First-principles data

Formula; System; Theory; Remark; Result
the reaction HCOOH* → HCOO* + H* on Mo(321) precovered with 7.2 Cl per nm²; 1.11 nm² cell; optB88-vdW//rev-vdW-DF2; "not checked against measurements; the layer rearranges into a higher form than its reference, and a lower one may exist"; reaction energy (each species adsorbed separately) -0.81 eV
dissociation of adsorbed BH into adsorbed B and H on Rh(100); -; r²SCAN+rVV10//rev-vdW-DF2; not checked against measurements; reaction energy (each species adsorbed separately) -0.41 eV
a-HfSiO4; reaction Si-O + H2S → Si-SH + H-O of one molecule with one Si-O bond, at one 1.66 Å bond picked as typical, with the attacked Si bonded to 4 O, and the leaving O to 1 Si and 2 Hf at angles of 100° and 101° to the bond; r²SCAN on r²SCAN+rVV10 geometries; "the same calculation in r2SCAN+rVV10 missed its lab check on reaction energies; a learned potential made the glass; other bonds change too; the search is unsure in glasses with a metal"; reaction energy (from the free gas and the empty glass, negative if favourable) 1.81 eV
conversion of adsorbed CHCHCCHCCH and adsorbed oxygen into adsorbed CHCHCCHCC and adsorbed OH on Ir(100); -; r²SCAN+rVV10//rev-vdW-DF2; not checked against measurements; reaction energy (each species adsorbed separately) 0.05 eV
Si(100) 2×1 with both atoms of every dimer bearing one Cl; "etch step Cl(g) → Cl (on its neighbour Si), with none of the surface's bonds parted (the first reaction of Cl• near the Si-Si back bond of (*O)(*Si)(*SiCl)SiCl; O inserted in one of its back bonds), 1.18 nm² cell"; r²SCAN+rVV10; "not checked against measurements; a structure isn't fully relaxed; its electronic state is in doubt; without the halogen atom's spin-orbit coupling"; reaction energy (from the separated reactants to the product) -1.52 eV
borosilicate glass (Si30B8O72 model, Si:B = 15:4); reaction Si-O + H2 → Si-H + H-O of one molecule with one Si-O bond, at one 1.62 Å bond picked as typical, with the attacked Si bonded to 4 O, and the leaving O to 2 Si at an angle of 136° to the bond; PBE0-D3(BJ) on r²SCAN+rVV10 geometries; "the same calculation in r2SCAN+rVV10 missed its lab check on reaction energies; the glass is a bond-switching model"; reaction energy (from the free gas and the empty glass, negative if favourable) 1.21 eV
amorphous SiO2 with a surface OH density of 4.1 nm⁻²; "reaction O-H* + O-Ta(NtBu)(NMe2)2* → (O)2Ta(NtBu)(NMe2)* + HNMe2 (later ligand exchange; following O-H* + Ta(NtBu)(NMe2)3 → O-Ta(NtBu)(NMe2)2* + HNMe2; the grafted Ta is bonded to one O of the surface), 1.45 nm² cell"; rev-vdW-DF2//r²SCAN+rVV10; "not checked against measurements; may be largely strain; one patch of a glass that a learned potential made"; "reaction energy (to the separated products) 0.41 eV; reaction energy (to the adsorbed products, before desorption) -0.38 eV; desorption energy of the gaseous product 0.79 eV"
otherwise hydrogen-covered germanium (110) surface; reaction F* + H* → HF(g) (recombinative desorption) at two bonded surface atoms (Ge-F and Ge-H), 1.36 nm² cell; r²SCAN+rVV10; not checked against measurements; "reaction energy (to the separated products) 1.83 eV; reaction energy (to the adsorbed products, before desorption) 1.47 eV; desorption energy of the gaseous product 0.35 eV"
the reaction Al(CH3)3* → Al(CH3)2* + CH3* on Al-terminated RuAl(100) precovered with 13.0 F per nm²; 1.07 nm² cell; r²SCAN+rVV10//rev-vdW-DF2; "this method puts whole depositions too far uphill; the surface itself rearranges; the layer rearranges into a higher form than its reference, and a lower one may exist"; reaction energy (each species adsorbed separately) -1.01 eV
CH3CHCHC(CH3)O* dissociating to CH3CCHC(CH3)O* + H* on Al/Cu-terminated θ-CuAl2(101); -; RPBE//rev-vdW-DF2; "not checked against measurements; the surface itself rearranges"; reaction energy (each species adsorbed separately) 0.84 eV
reaction between surface-bound Al(C2H5) and H that leaves Al and C2H6 adsorbed on a NiAl(100) surface terminated by aluminum; -; r²SCAN+rVV10//rev-vdW-DF2; this method puts whole depositions too far uphill; reaction energy (each species adsorbed separately) 0.37 eV
reaction Co(EtCp)2* → Co(cyclo[C(CHCH3)CHCHCHCH])(EtCp)* + H* on Co/Si-terminated CoSi2(110); -; r²SCAN+rVV10//rev-vdW-DF2; this method puts whole depositions too far uphill; reaction energy (each species adsorbed separately) -0.15 eV